Q: What does r2SCAN+D3(BJ) give for TaB2F8 [C2/m, No. 12]?
A: The theoretical electronic band gap is 0.0 eV.

Q: What does r2SCAN meta-GGA give for Ba2Zn3S5 [Cmmm]?
A: The theoretical electronic band gap is 0.0 eV.

Q: What does r2SCAN meta-GGA give for In3Ga5P2As6 [R3m] (+2.4% shear strain between [1-100] and [0001])?
A: The theoretical electronic band gap is 0.3 eV.

Task: estimate the PBEsol+D3(BJ) result for KLiSO4 [F-43m, No. 216].
Answer: theoretical electronic band gap 5.0 eV

Measurements on BaSnS2 (monoclinic, P21/c) find a band gap of 2.4 eV.
Q: What does vdW-DF3-opt2 give for BaSnS2 [Pm, No. 6]?
A: The theoretical electronic band gap is 0.8 eV.

Measurements on Si0.5Ge0.5 (alloy, amorphous) find an optical gap of 1.43 eV (film, hydrogenated a-Si,Ge:H, about 50 at.% Ge, magnetron sputtered, Tauc plot).
Q: What does MS2 give for zinc-blende SiGe [F-43m, No. 216] (uniaxial strain ∥ [001]: +3.6%, transverse dimensions constant)?
A: The theoretical electronic band gap is 0.8 eV.

Q: What does rVV10 give for NbZnI4 [C2/m, No. 12] (cell parameters taken from NbCdI4)?
A: The theoretical electronic band gap is 0.0 eV.

Q: What does HSE06 hybrid DFT give for CaCu4P2 [R-3m]?
A: The theoretical electronic band gap is 0.0 eV.

Q: What does rVV10 give for Ge2PtSe3S3 [Cm, No. 8]?
A: The theoretical electronic band gap is 0.2 eV.

Task: estimate the TPSS result for CsRb2KS2 [P-4m2, No. 115] (uniaxial strain ∥ [100]: +3.6%, transverse dimensions constant).
Answer: theoretical electronic band gap 2.3 eV

Q: What does PBEsol0 give for Ga8PAs6Sb [R3m, No. 160]?
A: The theoretical electronic band gap is 1.0 eV.

Q: What does DFT (PBEsol) give for AlB2Sb3 [P3m1]?
A: The theoretical electronic band gap is 0.0 eV.